DFT results

r2SCAN gives AlN (wurtzite), Li content 4.17% and P content 4.17% of cation sites (0 GPa, one Al44Li2P2N48 quasirandom supercell, spatially uniform +P to −P switching through P6_3/mmc) (remark: the same calculation in r2SCAN+rVV10 missed its lab check; real films switch at far lower fields) a forward-switching intrinsic Ec, from the steepest gradient of the energy–polarization path of 31.6 MV/cm and an intrinsic coercive field from the maximum slope of the switching path, backward of 31.4 MV/cm. ωB97M-V/C-PCM//B3LYP-D4 predicts that the aqueous oxidation of the Si-H bond of SiH3-H by ClO⁻ (3 further explicit waters, etchant at 1 mol/L, multistep oxidation) (remark: this method missed its lab check; the change with temperature is unreliable; only the oxidant's O transfer was searched, and its Cl transfer may be much faster) has a common logarithm of the transition-state theory (TST) rate per bond per second in 1 molar etchant at 80 °C of -1.7. r2SCAN on r2SCAN+rVV10 geometries predicts that a surface Ta atom (bonded to 10 Ta, and to 2 C and 2 O of the adsorbate; level with the adsorbate-free surface's top heavy atom; one of 2 alike) beside intact adsorbed Mo(CO)6 on bare Ta(110) (coverage 0.81 per nm²) has a Bader charge on Ta in the ground state of 0.72 e and a Bader charge on core-ionised Ta, counting the hole's positive charge of 0.01 e. r2SCAN on r2SCAN+rVV10 geometries predicts that a freestanding HfO2 membrane with (112) faces and 7 cation layers, derived from the tetragonal P42/nmc polymorph (orientation given in the axes of a 3.6 × 3.6 × 5.2 Å cell, both faces clean) (remark: not checked against measurements) has a specific surface energy (mean of both faces) of 1.7 J m⁻² and a magnitude of the vacuum-level step across the film of 0.00 eV. HSE06 gives a S dopant on a N site neighboring a S dopant on a N site in AlN (charge -1, spin 1/2, about Cs symmetry, nucleus: Al with 4 N at 1.88 to 1.91 Å, 3.27 Å from the atom with the most spin) a quadrupole coupling constant CQ(²⁷Al) of -2.78 MHz, a quadrupole asymmetry parameter of 0.86, a spin-up minus spin-down electron count in the atom's Voronoi cell of 0.010 electrons, a s-orbital spin population in the atom's PAW sphere of 0.004 electrons, an integrated p spin density inside the atomic PAW sphere of 0.003 electrons and a Nd↑ − Nd↓ in the atom's PAW sphere of 0.001 electrons. r2SCAN+rVV10 predicts that monoclinic P21/c HfO2 co-doped with Mg (3.12%) and Nb (6.25%) on the cation sublattice (zero stress, one Hf29Nb2MgO64 special quasirandom structure (SQS)) has an effective coordination number of Nb of 6.6, a mean bond distance of Nb to its bonded neighbours of 2.045 Å, an effective coordination number of Hf of 6.7, a mean bond distance of Hf to its bonded neighbours of 2.123 Å, an effective coordination number of Mg of 6.3 and a mean bond distance of Mg to its bonded neighbours of 2.152 Å. rev-vdW-DF2 predicts that the reaction ZrCpCl3(g) + 7 Al(C2H5)3(g) → ZrAl3(s) + Al(C2H5)2Cp(g) + 3 AlCl(g) + 19 C2H4(g) + 19/2 H2(g) (remark: this method missed its lab check, putting depositions too far uphill) has an electronic contribution to the reaction energy of 21.31 eV, a reaction free energy at 200 °C with each gas at 1 bar of 3.39 eV, a reaction free energy at 300 °C with each gas at 1 bar of 0.24 eV and a reaction free energy at 400 °C with each gas at 1 bar of -2.89 eV. rev-vdW-DF2 predicts that O atom transfer from adsorbed HCO to the Al-terminated Ni2Al3(10-11) surface, leaving CH* (remark: this method missed its lab check) has a forward activation barrier from the adsorbed reactant of 0.72 eV. PBE0-D3(BJ)//ωB97X-D3(BJ) gives the gas-phase reaction of Ir(cod)Cp with CH3OH giving Ir(CH3O)(cod) and cyclopentadiene (cod: 1,5-cyclooctadiene) (remark: the same calculation in ωB97M-V missed its lab check on transition metals' reaction enthalpies) a ΔHr(T = 298 K) of 186.5 kJ/mol. r2SCAN ΔSCF predicts that a F dopant on an O site neighboring a Si-site vacancy in tetragonal HfSiO4 (#141) (charge -3, atom: F with 2 Hf at 2.02 to 2.21 Å and 2 O at 2.38 to 2.58 Å, part of the defect) (remark: such values missed their lab check, which had only other elements) has a F 1s XPS chemical shift vs. F on the O site (q = +1) of -4.45 eV, a F 1s initial-state CLS vs. F_O (q = +1) of -4.06 eV and a core-hole screening contribution to the F 1s binding-energy shift with respect to substitutional F_O with charge +1 of -0.39 eV. PBEsol on rescaled r2SCAN geometries predicts that a free-standing 0.45 nm thick (100) film of TaC (Fm-3m) (2 atomic layers, 300 K, current along [011]) (remark: not checked against measurements) has a width-normalised ballistic conductance for a chemical potential shift of -0.2 eV of 5.84 G₀/nm, a width-normalised ballistic conductance for a chemical potential shift of -0.1 eV of 5.93 G₀/nm, a width-normalised ballistic conductance for a chemical potential shift of +0.1 eV of 6.52 G₀/nm and a width-normalised ballistic conductance for a chemical potential shift of +0.2 eV of 6.66 G₀/nm. r2SCAN predicts that a Ge dopant on an Al site in cubic IrAl (#221) has a net Bader charge of germanium of 0.71 e, an atomic magnetic moment of germanium of 0 μ_B, a relaxation volume ΔV_rel of 2.0 Å^3, a d_min(Ge-Ir) of 2.58 Å and a d_min(Ge-Al) of 3.03 Å. PBEsol predicts that the band of the symmetric N-H stretch of hydrogen-bonded NH2 bonded to Hf and Si (one mode per cell) at the reacting site before the step N-HfCl3* + NH3 → N-HfCl2(NH2)* + HCl (earlier: HfCl4 binds at N-H and loses Cl as HCl) on β-Si3N4(0001) with NH2 and NH coverages of 6.0 and 6.0 nm⁻² (computational cell 1.5 nm² in area) (remark: not checked against measurements) has an absolute IR intensity A per cell (E-field perpendicular to the surface) of 0.0 km/mol. r2SCAN+rVV10 predicts that a hexagonal wurtzite Zn0.67Mg0.33O(0001) slab between the Al-terminated (001) surfaces of two CoAl electrodes shorted together (8 cation planes thick, ordered alloy with zigzag chains of the rarer cation, CsCl-type CoAl strained to fit the film, single domain, at the interface that the polarization points away from) (remark: not checked against measurements; an interface reacted) has a height of the first electrode layer above the film's outermost cations of 2.41 Å, an interface-plane rumpling on the electrode side of 0.03 Å, a total Bader charge in the interface-side half of the electrode slab of 6.80 e/nm², a mean QTAIM charge of the outermost O atoms in the film of -1.54 e and a maximum O–cation rumpling at the film's termination (positive for O outward) of 0.63 Å. HSE06 ΔSCF on r2SCAN+rVV10 geometries gives a C atom (bonded to O and 2 C; one of 2 alike) of intact adsorbed hexafluoroacetylacetone (enol) on wurtzite ZnO(10-10) fluorinated to 11.9 F/nm² (0.75 nm⁻² coverage) (remark: its lab check passed, but had no case like this; the surface is metastable, as it has a lower form; at best metastable, as a reacted form is lower; a bond of the surface opens; less sure, as electrons probably drifted into a level that the hole pulls down) a C 1s BE (vs. E_vac of the adsorbate-free surface, one-point calibration to experiment) of 294.83 eV. LAK on r2SCAN geometries gives an O atom (bonded to 2 In and 2 Zn; 3.32 Å from the defect) at an O vacancy (charge +2; the missing O was bonded to 3 In and 1 Ga; nearest metals In at 2.0 Å, In at 2.2 Å, Ga at 2.4 Å, In at 2.8 Å and Zn at 3.6 Å) in low-density non-crystalline InGaZnO4 (mass density 4.75 g/cm³) (remark: such values missed their lab check; a learned potential made the glass; includes a lasting rearrangement of the glass) a C_Q(¹⁷O) of -1.30 MHz. r2SCAN gives an O atom (bonded to 1 In and 2 Ga; 3.40 Å from the defect) at an O vacancy holding one H (charge -1; as H on metal; the missing O was bonded to 2 In and 1 Ga; nearest metals In at 1.9 Å, In at 1.9 Å, Ga at 1.9 Å, In at 3.3 Å and Ga at 3.5 Å) in amorphous In-Ga-O with In:Ga = 1:2 (remark: such values missed their lab check; a learned potential made the glass; metals trap two of the electrons, and in HSE06 such forms are almost never as stable as charge +1) a C_Q(¹⁷O) of 5.83 MHz and a η (EFG) of 0.51. DD-r2SCAN gives a Hg dopant on a Ti site in rutile TiO2 (#136) (spin state with total moment 0 μB for defect charge 0 and 1 μB for defect charge -1, metastable form of the defect at charge -1) (remark: one charge is never the lowest (negative U); the carrier changes its orbital on the way; depends on the cell's size; from an extrapolated curve; such barriers missed their lab check, and real ones can be far lower) a classical electron capture barrier at charge 0 from the configuration coordinate diagram of 0.05 eV and a Marcus barrier for electron capture in charge state 0 of 0.07 eV. r2SCAN predicts that an In atom (bonded to 6 O; 3.88 Å from the defect) at an O vacancy holding one H (charge -1; as H on metal; the missing O was bonded to 3 Ga; nearest metals Ga at 1.7 Å, Ga at 1.7 Å, Ga at 1.7 Å, Ga at 3.5 Å and Ga at 3.7 Å) in amorphous phase of In-Ga-Zn-O with 1:4:1 cation stoichiometry (remark: such values missed their lab check, which had only other elements; a learned potential made the glass; metals trap two of the electrons, and in HSE06 such forms are almost never as stable as charge +1) has a ¹¹⁵In NMR quadrupolar coupling parameter C_Q of 131 MHz and a η (EFG) of 0.80. rev-vdW-DF2 gives an ordered monolayer of the amine C18H39N (R-NH2 → RNH2*, R = octadecyl) on clean Re(0001) single-crystal surface (grafting density 5.08 molecules/nm², 1 per simulation cell) (remark: this kind of calculation missed its lab check; such tilts were far too large) a tail tilt angle θ from the surface normal of 32 °. rev-vdW-DF2 gives PtSSe (Se-Pt-S upward) on PtS2, AbC CaB stacked heterobilayer (stacking listed bottom to top, anions in uppercase, layers strained to a common in-plane lattice constant) (remark: not checked against measurements; sensitive to the choice of valence shells) a relative energy with respect to AbC AbC stacking of 108.49 meV per unit cell and a d_int (distance between the layers' facing atomic planes) of 3.667 Å. LAK on r2SCAN geometries gives an O atom (bonded to 1 In and 2 Ga; 2.60 Å from the defect) at interstitial H (charge -1; as H on metal; nearest metals Ga at 1.6 Å, Ga at 1.7 Å, Ga at 2.7 Å, Ga at 3.1 Å and Ga at 3.1 Å) in amorphous In-Ga-O with In:Ga = 1:5 (remark: such values missed their lab check; a learned potential made the glass; usually not the lowest form at this charge) a C_Q(¹⁷O) of 5.23 MHz. rev-vdW-DF2//r2SCAN+rVV10 gives the reaction Al(CH3)3(g) → Al(CH3)2* + CH3* (dissociative adsorption) at two atoms of one trimer (bare As and bare As) on clean (2×2)-reconstructed InAs(111)B surface (slab model with a 1.92 nm² lateral cell) (remark: not checked against measurements) an energy of adsorption before reaction, with negative values for bound states of -0.60 eV and a reaction energy ΔE, separated reactants → product, at the most favorable site found of -0.77 eV. r2SCAN gives an Al-site vacancy in theta-Al2O3 (Al site with 4 O ligands, mean bond length 1.77 Å, net spin moment 3 μB when the charge is 0 and 2 μB when it is -1) (remark: the spin is unsure; such values missed their lab check) an effective phonon energy ħΩ in charge state 0, along the 0/-1 configuration coordinate of 46 meV, a lattice relaxation energy in charge state -1, starting from the relaxed structure of charge state 0 of 1.02 eV, an electron–phonon coupling strength (Huang–Rhys factor) in charge state -1, from the geometry of charge state 0 of 15, an effective phonon energy ħΩ in charge state -1, along the 0/-1 configuration coordinate of 57 meV and a 0 K emission peak width (FWHM) for capture of a CBM electron by the 0 charge state of 0.61 eV. PW6B95-D3(BJ)//ωB97X-D3(BJ) predicts that an intermediate of the gas-phase ligand exchange MoCp2Cl2 + AlCl3 → MoCpCl3 + AlCpCl2 (singlet, with both the old and the new bonds) (remark: not checked against measurements; spin-contaminated) has a 298 K enthalpy referenced to the isolated reactants of 40.5 kJ/mol. transition-state theory on r2SCAN+rVV10 gives the reaction B(C2H5)3(g) + H* → B(C2H5)2* + C2H6(g) (exchange with a surface group; the molecule's C atom bonds to the surface group's H atom, and the rest of the molecule stays on the surface) at a surface Ga atom on H-covered GaN(0001) surface (0.75 ML H coverage, 1.05 nm² surface cell) (remark: not checked against measurements; a lower path may exist) a log10 of the surface reaction rate constant in s⁻¹, starting from the adsorbed state, at 700 °C of 3.7, a log10 of the surface reaction rate constant in s⁻¹, starting from the adsorbed state, at 900 °C of 5.2 and a log10 of the surface reaction rate constant in s⁻¹, starting from the adsorbed state, at 1100 °C of 6.3. optB88-vdW//rev-vdW-DF2 predicts that the reaction Ti(CH3)Cl3* + SiCl3* → Ti(CH3)Cl2* + SiCl4* on Si/Ti-terminated Ti5Si3(0001) (remark: the same calculation in rev-vdW-DF2 missed its lab check; the program warned about an electronic state; the path may rise further; only an estimate, as no saddle converged) has an activation energy Ea (reference: reactants adsorbed separately) of 3.54 eV. r2SCAN predicts that ordinary-density a-SiO2 from a bond-switching model, with one extra Ir atom (defect charge 0, ensemble average over cells) (remark: the glass is a bond-switching model) has a Bader charge of Ir at the transition state of migration of -0.07 e, a total magnetic moment at the transition state of migration of 1 μ_B, a shortest interatomic distance to Ir at the migration transition state of 2.10 Å and a glass strain energy at the top of the migration barrier of 2.13 eV. LAK on r2SCAN geometries predicts that an O atom (bonded to 2 Ga and 1 Zn; 2.87 Å from the defect) at interstitial H (charge -1; as H on metal; nearest metals Ga at 1.5 Å, Ga at 3.3 Å, Zn at 3.3 Å, Ga at 3.3 Å and Ga at 3.4 Å) in amorphous Ga-Zn-O with Ga:Zn = 2:1 (remark: such values missed their lab check; a learned potential made the glass; usually not the lowest form at this charge; includes a lasting rearrangement of the glass) has a C_Q(¹⁷O) of 4.99 MHz. r2SCAN predicts that an O atom (of a hydroxyl; neighbours Ga at 2.06 Å (which has 5 O), In at 2.24 Å (4 O), In at 2.30 Å (5 O); H at 0.977 Å; 0.98 Å from the defect) at interstitial H (charge -1; as a hydroxyl; nearest metals Ga at 2.6 Å, In at 2.7 Å, In at 2.9 Å, In at 2.9 Å and Ga at 2.9 Å) in amorphous In-Ga-O with In:Ga = 1:1 (remark: not checked against measurements; a learned potential made the glass; metals trap two of the electrons, and in HSE06 such forms are almost never as stable as charge +1; without the cell's charged background, about 0.2 eV higher per unit of positive charge; with the core hole its sign may differ) has an initial-state O 1s core-level shift (CLS) from the mean O binding energy in the defect-free film of 0.75 eV and an O 1s BE shift (initial state only, same atom, defective minus pristine) of 0.88 eV. PBEsol gives Ru self-diffusion along the coincidence interface of Ru(0001) with Al-terminated α-Al2O3(0001) (lattices matched 3:1 by surface cells, in-plane rotation 30°, Al2O3 lattice strained to fit by -1.6% and -1.6%) (remark: the same calculation in r2SCAN missed its lab check; an idealized interface; the cell's two interfaces act on each other across the thin layer) an E_f(Ru_i) of 4.49 eV. r2SCAN+rVV10//rev-vdW-DF2 predicts that chlorine transfer to the surface (Al(CH3)2Cl* → Al(CH3)2* + Cl*) on θ-CuAl2(001) with Al termination and an initial I adatom density of 6.8 nm⁻² (slab area 1.46 × 10⁻¹⁴ cm² per cell) (remark: the same calculation in rev-vdW-DF2 missed its lab check on clean surfaces' barriers; the saddle has no imaginary mode on a rigid slab; the surface itself rearranges) has a forward activation barrier from the adsorbed reactant of 0.82 eV.